Computed values

With r²SCAN molecular dynamics, we obtain for a primary O recoil in HfO2 (monoclinic baddeleyite, a < b < c, β = 99°, PKA coordinated by 4 Hf, 192-atom supercell at 0 K, recoil direction about 3° from [100] and 61° from the direction to a bonded neighbor, impact parameter 1.1 Å to the O atom 2.8 Å ahead) (remark: this method missed its lab check in oxides) a TDE for any surviving defect of 41.0 eV and a displacement threshold energy Ed for creating a Frenkel pair of any atom of 41.0 eV.
With harmonic transition-state theory on optB88-vdW//rev-vdW-DF2, we obtain for (CH3)2NNH2* decomposition into N(CH3)2* and NH2* on the Rh(111) surface carrying 1.9 acac groups per nm² (1.57 nm² cell, acac: acetylacetonate) (remark: the same calculation in rev-vdW-DF2 missed its lab check on clean surfaces' barriers; any barrier to entering the layer is left out; may be too fast, as any rise to the separated fragments isn't counted) a log₁₀ of the reaction probability per gas-surface collision at 300 °C, without blocking by the layer of 0.0.
Calculations on the band of the rock of CH3 bonded to Ga (the higher in wavenumber of 2 such; 2 modes per cell) at the reacting site after the step Hf-O-H* + GaMe3 → Hf-O-GaMe2* + CH4 (earlier: HfCl4 binds at O-H and loses Cl as HCl, then H2O replaces the grafted group's Cl with OH, releasing HCl (three times)) on OH-terminated α-cristobalite SiO2(101) with 4.9 single Si-OH groups per nm² (simulation cell of 1.6 nm²) with GGA-PBEsol (remark: such values missed their lab check in r2SCAN+rVV10; the product may have lower forms) yield an intensity-weighted band centre (harmonic) of 738 cm^-1.
Calculations on a C adatom sitting over a second-layer C, with a dangling bond and three Si back-bonds, near the SiO2 interface on polar 4H-SiC faces (0.5 Å into the amorphous SiO2 from interface 1, the Si face, (0001), of 4H-SiC against SiO2, total charge 0, reaction: among the atoms of C• + H2O, a step that breaks Si-C and O-H and forms C-H) with r²SCAN+rVV10 + transition-state theory with a kT/h prefactor (remark: one path at one site in one model; a more direct path may be much lower; not checked against measurements) yield a log10 of the ZPE-corrected reverse rate constant in s⁻¹ at 125 °C of -28.9 and a log10 of the ZPE-corrected reverse rate constant in s⁻¹ at 400 °C of -11.6.
Calculations on the reaction NiO(tmeda)* → NiO* + tmeda* on Ni(111) (tmeda: tetramethylethylenediamine) with RPBE//rev-vdW-DF2 (remark: this method puts whole depositions too far uphill) yield a ΔE of reaction with adsorbates at infinite separation of 1.65 eV.
Calculations on In diffusion along the coincidence interface of Cu(111) with N-terminated TiN(111) (matched at 4:3 surface cells, rotated by 30°, TiN strained by -2.4% and -2.4%) with RPBE (remark: the same calculation in r2SCAN missed its lab check; an idealized interface) yield an activation energy for migration of the In–vacancy pair on Cu sites along [-101] of 0.65 eV and an activation energy for migration of the In–vacancy pair on Cu sites along [1-21] of 0.65 eV.
With collision theory for hard spheres 5 Å across, we obtain for the gas-phase oxidative addition Ir(EtCp) + GeH4 → IrH(EtCp)(GeH3) (remark: not checked against measurements; no saddle was found, and the real rate may be far lower; needs a change of spin, so may be far slower; may be far slower at low pressure) a common logarithm of an upper bound on the second-order rate constant in cm³/molecule/s (100 °C, singlet reaction path, infinite-pressure limit) of -9.5, a common logarithm of an upper bound on the second-order rate constant in cm³/molecule/s (200 °C, singlet reaction path, infinite-pressure limit) of -9.5, a common logarithm of an upper bound on the second-order rate constant in cm³/molecule/s (300 °C, singlet reaction path, infinite-pressure limit) of -9.5 and a common logarithm of an upper bound on the second-order rate constant in cm³/molecule/s (400 °C, singlet reaction path, infinite-pressure limit) of -9.4.
Calculations on a single Ta adatom on Cu(110) under 3% of biaxial compression with GGA-PBEsol (remark: not checked against measurements; the adatom is metastable, as it's lower once it enters or rearranges the surface; the adatom is partly embedded, or the surface buckles under it) yield an adatom migration barrier for hopping in the most favourable direction of 0.346 eV, a second-lowest directional hopping barrier for surface diffusion of 2.831 eV and an exchange-mechanism migration barrier of the adatom at the surface of 0.175 eV.
Calculations on a Ba substitutional on C in 4H-SiC (4H phase, h site of the C sublattice, +2 charge state, spin moment 2 μB, excluding scattering by free carriers, isotropic average) with PBEsol (partly with r²SCAN force constants) + T-matrix and Boltzmann transport (remark: the same calculation in r2SCAN missed its lab check on dopants that give free carriers; the defect's scattering is probably a little low; leaves out scattering by the defect's spin or reorientation; from a small supercell, whose images affect the defect strongly; sensitive to a small gap between the defect's levels) yield a kL (300 K, defect conc. 1e17 cm⁻³) of 419 W/m·K, a lattice thermal conductivity at 300 K for a defect concentration of 1 × 10¹⁸ cm⁻³ of 392 W/m·K, a κ_lat(300 K) at a defect concentration of 1×10¹⁹ cm⁻³ of 292 W/m·K and a lattice heat conductivity for 1 × 10²⁰ defects per cubic centimetre at 300 K of 112 W/m·K.
With PBEsol on HSE06 geometries, we obtain for an O vacancy (charge 0; 0.7 Å into the amorphous SiO2 from the interface at the Ga face (0001) of GaN; nearest its centre are Si at 1.7 Å, Ga at 1.8 Å and O at 2.3 Å) in a stack of SiO2/GaN (polar faces) (remark: atoms' shifts narrowly missed their lab check; one small model of the interface) a defect-induced initial-state N 1s CLS of a single atom at 2.9 Å from the centre of the defect of -0.15 eV, a defect-induced initial-state Ga 2p CLS of a single atom at 3.0 Å from the centre of the defect of 0.03 eV, a defect-induced initial-state O 1s CLS of a single atom at 3.0 Å from the centre of the defect of -0.18 eV, a defect-induced initial-state N 1s CLS of a single atom at 3.1 Å from the centre of the defect of 0.20 eV, a defect-induced initial-state O 1s CLS of a single atom at 3.2 Å from the centre of the defect of 0.07 eV and a defect-induced initial-state Ga 2p CLS of a single atom at 3.3 Å from the centre of the defect of 0.08 eV.
With HSE06 on r²SCAN geometries, we obtain for an extra Ir atom in amorphous La2Si2O7 (charge +3, Fermi level at mid-gap, mean over cells' lowest sites) (remark: not checked against measurements; a learned potential made the glass) a solution energy with a gas-phase Ir atom as reference of -2.34 eV.
Calculations on an O atom (bonded to 3 In at 2.03 to 2.18 Å) in a-In2O3 (quenched structure 5, no defects) with r²SCAN (remark: such values missed their lab check; a learned potential made the glass) yield a ¹⁷O QCC (C_Q) of 4.37 MHz and an asymmetry parameter of the nuclear quadrupole interaction of 0.75.
With r²SCAN+rVV10, we obtain for the etch step O2(g) → 2 O (each on 3 Ta) (O2 breaking its O-O bond) on Ta-terminated θ-TaN(0001) surface, free of adsorbates (cell area 0.89 nm²) (remark: its electronic state is in doubt; the surface is metastable, as it has a lower form) a zero-point energy correction to the reaction energy, from separated reactants to product of 0.07 eV.
Calculations on an O atom (bonded to 3 Ga; to 2 Ga without the defect; 2.72 Å from the defect) at an O vacancy with one H 3.0 Å away (charge -1; as H on metal; the missing O was bonded to 3 Ga; the metals nearest to the vacant site are Ga at 1.5 Å, Ga at 1.8 Å, Ga at 2.3 Å, Ga at 3.2 Å and Ga at 3.5 Å) in amorphous Ga2O3 with LAK on r²SCAN geometries (remark: such values missed their lab check; a learned potential made the glass; metals trap two of the electrons) yield a ¹⁷O QCC (C_Q) of 4.18 MHz.
With RPBE//rev-vdW-DF2, we obtain for CH3CH2I* → C2H5* + I* on Ir(111) already carrying 7.8 × 10¹⁴ Cl adatoms/cm² (A = 1.03 nm²) (remark: the barrier may be too high, as the path starts above the reactants' lowest state; the layer rearranges into a higher form than its reference, and a lower one may exist; the search may have missed a lower arrangement of the layer; a lower path, on which other bonds change too, may exist) a TS energy vs. gas-phase reactant of 2.92 eV and a change in transition-state energy from the clean surface, with both energies relative to the gas of 2.79 eV.
With r²SCAN+rVV10, we obtain for Si-doped 2H-MoSe2 (P63/mmc) with 2.08% of Se sites substituted (6.7×10²⁰ cm⁻³) (neutral impurities arranged periodically in the bulk layered host, at the pure host's r2SCAN+rVV10 lattice constants) (remark: not checked against measurements) an average linear lattice expansion if the cell were free to relax of 0.017 %, a relative change in lattice parameter c on relaxing the cell of -0.483 %, a lattice strain perpendicular to the c axis upon cell relaxation of 0.268 %, a relative change in lattice parameter per unit dopant concentration of 0.26 Å3 and a calculated shift in band-gap energy when only the dopants' lattice strain is included of -0.029 eV.
With RPBE on rescaled r²SCAN geometries, we obtain for a free-standing (110) slab, 0.85 nm thick, of AuAl2 (No. 225) (4 atomic layers thick, [001] transport direction, T = 300 K) (remark: not checked against measurements) a ballistic-limit G/W (chemical potential shift Δμ = -0.2 eV) of 8.50 G₀/nm, a ballistic-limit G/W (chemical potential shift Δμ = -0.1 eV) of 8.30 G₀/nm, a ballistic-limit G/W (chemical potential shift Δμ = +0.1 eV) of 8.30 G₀/nm and a ballistic-limit G/W (chemical potential shift Δμ = +0.2 eV) of 7.79 G₀/nm.
With PBEsol on HSE06 geometries, we obtain for the complex formed by a Ga-on-Zn antisite and a Li substitutional on Zn in InGaZnO4 (No. 10) (Ga and Zn ordered in rows, charge +1, spin 1/2, about C1 symmetry, nucleus: Zn with 4 O at 1.96 to 2.04 Å, 2.04 Å from the atom with the most spin) (remark: the isotropic part lacks core polarization) an isotropic hyperfine coupling constant of ⁶⁷Zn of -13.9 MHz and an axial hyperfine parameter b(⁶⁷Zn) (where A∥ = a + 2b) of -1.56 MHz.
With HSE06-D3(BJ)//r²SCAN+rVV10, we obtain for a neutral P atom on As's site in clean GaAs(001)-c(4×4)β, strained by +3.0% in its plane (surface supercell of 1.35 nm²) (remark: r2SCAN+rVV10 missed its lab check) a segregation energy from layer 8 to the surface layer, negative if favorable of 0.33 eV, a segregation energy from the eighth atomic layer to the second atomic layer (a fourfold site next to two anions) (negative if favourable) of 0.09 eV, a segregation energy from the eighth atomic layer to the second atomic layer (a threefold site next to one anion) (negative if favourable) of 0.20 eV, an E_seg, L8 → L4 (negative if favorable) of -0.11 eV and a segregation energy from the eighth atomic layer to the sixth atomic layer (negative if favourable) of 0.02 eV.
Calculations on an added tungsten atom in borosilicate glass with B:Si = 4:15 (net charge +1, Fermi energy at midgap, cell average over ground-state sites) with r²SCAN (remark: not checked against measurements; the glass is a bond-switching model) yield an E_sol (ref. bulk W) of 5.86 eV and a solution energy with a gas-phase W atom as reference of -2.07 eV.
Calculations on substitutional F at the O site in a-InGaZnO with In:Ga:Zn = 1:2:1 (where the host O atom was bonded to Ga at 1.95 and 1.98 Å, to Zn at 2.03 Å and to In at 2.16 Å) with HSE06 (relaxed in HSE06) (remark: a learned potential made the glass; not checked against measurements; one site in one model; one of its charges may have a lower form; the ion has left its site, so it's more like an interstitial near a neutral vacancy) yield a trap depth Ec − Et (+1/-1) of -0.78 eV.
With GGA-PBEsol, we obtain for the band of the symmetric C-H stretch of CH3 bonded to Pt (2 modes per cell) at the reacting site after the step Pt(MeCp)Me3 → Pt(MeCp)Me2* + Me* on Ru(0001) surface with a (2×2) overlayer of O in hcp hollows at 0.25 ML coverage (simulation cell of 1.0 nm²) (remark: such values missed their lab check in r2SCAN+rVV10; the product may have lower forms) an intensity-weighted band centre (harmonic) of 2915 cm^-1.
With r²SCAN-D4/SMD//B3LYP-D4, we obtain for the aqueous cleavage of the Ge-Ge bond of Ge(GeH3)(OH)2-GeH3 (a cluster model of germanium) by OH⁻ (no further explicit waters, etchant at 1 mol/L, associative path) (remark: this method missed its lab check; with so few waters the barrier may be far off; ωB97M-V's barriers for Ge and SiGe are far above those from measured etch rates) a Gibbs free energy barrier at 25 °C (largest rise from the reactants or any preceding minimum) of 42.8 kJ/mol and a log10 of the reaction rate per bond in 1/s from the Eyring equation at 25 °C with 1 M etchant of 5.3.
Calculations on a C atom (in a molecule with no bond to the surface; bonded to H and 2 C; one of 5 alike) of intact adsorbed aniline on (0001)-oriented α-Al2O3 with its surface hydroxylated to 15.3 bridging OH per nm² (at a coverage of 0.73/nm²) with r²SCAN ΔSCF on r²SCAN+rVV10 geometries (remark: not checked against measurements) yield a core-level C 1s binding-energy shift relative to C bonded to H and 2 C in gaseous aniline, a mean over 5 such atoms of -0.54 eV, an initial-state part of the C 1s shift (relative to C bonded to H and 2 C in gaseous aniline, a mean over 5 such atoms) of 0.29 eV and a final-state (screening) part of the C 1s shift (relative to C bonded to H and 2 C in gaseous aniline, a mean over 5 such atoms) of -0.83 eV.